Q: What does r2SCAN+U give for TcMnBr$_{6}$ (#148)?
A: The mean atomic volume is 27.1 A^3/atom.

Task: estimate the r2SCAN meta-GGA result for Cd$_{2}$AgNa$_{2}$O$_{2}$F$_{3}$ (#107).
Answer: ρ 5.90 g/cm³, formation energy ΔE$_{cp}$ relative to the most competing phases 77 meV/atom and cohesive energy (E$_{coh}$) 3.43 eV atom⁻¹

Q: What does r2SCAN meta-GGA give for Mo$_{2}$YLiO$_{8}$ (#2)?
A: The total magnetic moment per atom is 0.00 Bohr magnetons per atom.

Q: What does r2SCAN+rVV10 give for NbRuI$_{6}$ (#22)?
A: The ΔE$_{f}$ is -0.35 eV atom⁻¹.

Q: What does DFT (PBE) give for ordered Hg$_{0.5}$Zn$_{0.5}$Te (#26)?
A: The total magnetic moment per atom is 0.00 Bohr magnetons per atom.

Q: What does r2SCANh give for CsXeF$_{3}$ (#194)?
A: The ΔE$_{f}$ is -1.40 eV atom⁻¹.

Q: What does r2SCAN meta-GGA give for TiCrP (Pnma) (no spin)?
A: The compression modulus is 212 GPa.

Q: What does r2SCAN meta-GGA give for SnZr$_{4}$HfSb$_{3}$ (#12)?
A: The calculated band gap is 0.00 eV.

Task: estimate the r2SCAN+U result for ReMnCl$_{6}$ (#146).
Answer: ΔE$_{f}$ -1.13 eV atom⁻¹

Q: What does DD-RSH-CAM give for BeLi$_{2}$H$_{4}$ (#148)?
A: The calculated DD-RSH-CAM E$_{g}$(min. direct) − E$_{g}$(fundamental) is 0.09 eV.

Task: estimate the r2SCAN+rVV10 result for LiH$_{4}$BO$_{4}$ (#5).
Answer: total magnetic moment per atom 0.00 Bohr magnetons per atom

Q: What does r2SCAN+U give for Fe$_{2}$Ba$_{3}$O$_{6}$ (#44)?
A: The total magnetic moment per atom is 0.00 Bohr magnetons per atom.

Task: estimate the r2SCAN meta-GGA result for FeCsBr$_{2}$F (#139).
Answer: ρ 3.10 g/cm³, formation energy ΔE$_{cp}$ relative to the most competing phases 59 meV/atom and cohesive energy (E$_{coh}$) 3.50 eV atom⁻¹

Task: estimate the r2SCAN+rVV10 result for NaAg2SeI (Fmm2).
Answer: mean atomic volume 25.4 A^3/atom

Task: estimate the r2SCAN meta-GGA result for Al$_{2}$Pt$_{2}$Th (#129).
Answer: ΔE$_{f}$ -1.19 eV atom⁻¹

Q: What does r2SCAN meta-GGA give for Ni$_{12}$Ca (#139)?
A: The ΔE$_{f}$ is 0.01 eV atom⁻¹.